When Ag substituting for Si in tetragonal YSi2 (25% Ag substitution) is calculated with DFT (LDA), the DOS within ~0.4 eV of EF is 0.350 states/eV per atom.
We ran vdW-DF3-opt1 on Ca3Cu4Ga4 (space group I-43m) (remark: doubtful: it includes the strain energy of another functional's geometry) and found that its ΔEf is -0.35 eV per atom.
We ran hybrid DFT (HSE06) on a Zr2TiNbN4(11-20) slab (space group P-6m2) (d_slab = 4.6 Å) and found that its DOS within ~0.2 eV of EF is 0.556 states/eV per atom.
We ran hybrid DFT (HSE06) on a (100) film of NbPt6Ni2 (~11 Å thick, indexed on the ordered crystal's axes, outermost Pt replaced by Ir) and found that its WF is 5.07 eV.
We ran DFT (PBEsol) on Cl substituting for O (1-fold site) in a sheet of CuSO4 (1 out of 16) (remark: not the ground state) and found that its net spin magnetization integrated over the cell is 3 μB and its maximum local spin moment is 0.549 μB.
We ran BEEF-vdW on a neutral Pd vacancy in FePt6Pd (space group P4/mmm) (32-atom cell) and found that its DOS within ~0.4 eV of EF is 1.093 states/eV per atom, its spin polarisation near the Fermi level is -12.05 % and its maximum local spin moment is 3.265 μB.
When Ti5O (space group C2/c) is calculated with SG4, the DOS within ~0.4 eV of EF is 0.883 states/eV per atom.
We ran DFT (r2SCAN) on the (0001) surface of In2Te (space group P-3m1) (11.0 Å film) and found that its DOS within ~0.2 eV of EF is 0.387 states/eV per atom.
When Li substituting for Au (site 2 of 3) in Pd2Au5Zn (space group Pbam) (10% Li substitution) is calculated with WC, the DOS within ~0.4 eV of EF is 0.261 states/eV per atom.
We ran rMS-RPBEl on a sheet of Ta2Se (space group P4/nmm) (2 layers) and found that its DOS within ~0.2 eV of EF is 0.664 states/eV per atom.
When TaV8Mo (space group C2/m) is calculated with hybrid DFT (HSE06), the DOS within ~0.4 eV of EF is 0.975 states/eV per atom and the enthalpy of mixing ΔH_mix from the C2/m end members V9Mo and Ta9Mo is 16.15 meV atom⁻¹.
When Sc4Ga3Ge (space group Pmm2) is calculated with SOGGA11, the DOS within ~0.4 eV of EF is 0.707 states/eV per atom.
When a VGe2O6(001) slab (space group C2/c) (d_slab = 7.8 Å) is calculated with DFT (r2SCAN), the WF is 7.14 eV.
When V5Al2 (space group C2/m) is calculated with DFT (PBEsol) (remark: without LO-TO splitting), the highest optical phonon frequency at Γ is 371 cm^-1.
We ran r2SCAN+D3(BJ) on Hf2Ti2S5Se3 (space group Pm) and found that its a is 6.182 Å, its b lattice parameter is 3.570 Å and its c lattice constant is 11.87 Å.
We ran hybrid DFT (HSE06) on PtFeO2 (space group R-3m) and found that its net magnetic moment μ is 1.25 μ_B/atom.
We ran r2SCAN+D3(BJ) on a sheet of VPtSe4 (space group C2/m) (2-layer) and found that its cleavage energy is 0.49 J m⁻².
We ran PBEsol+SOC on the (10-10) surface of RbNiBr3 (space group P63/mmc) (6.3 Å film) (remark: not the ground state) and found that its maximum local spin moment is 1.366 μB and its max. abs. orbital moment on a single atom is 0.114 μB.
We ran r2SCAN+rVV10 on the (11-20) surface of SrFeO6I (space group P312) (10.4 Å film) (remark: not the ground state) and found that its maximum local spin moment is 3.001 μB.
We ran hybrid DFT (HSE06) on the (010) surface of Lu4Hf3O12 (space group P-1) (12.1 Å film) and found that its calculated band gap Eg is 5.27 eV.
When NiO2F (space group C222_1) is calculated with r2SCAN+SOC (remark: doubtful: a missing or small moment may come from starting with too little spin, or none), the calculated band gap Eg is 0.00 eV.
We ran DFT (PBEsol) on a (110) film of Zr3Ti2Zn (ca. 9 Å thick, outermost titanium exchanged for manganese) and found that its DOS within ~0.2 eV of EF is 1.087 states/eV per atom.
When Sb substituting for Cd in CdSnZn2Te4 (space group I-4) (1 in 4) is calculated with hybrid DFT (HSE06), the calculated E_LUMO − E_HOMO is 0.000 eV.
We ran DFT (r2SCAN) on BaSrSn3O8 (space group Cm) and found that its ΔEf is -2.33 eV per atom.